With PBEsol, we obtain for trigonal Ti2TaWN4 [P3m1] (+3% biaxial strain in the (0001) plane, other dimensions held) an average nearest-neighbor distance ⟨dNN⟩ of 2.171 Å, a smallest first-neighbour distance of nitrogen of 2.153 Å and a largest N–ligand distance in the first coordination shell of 2.267 Å.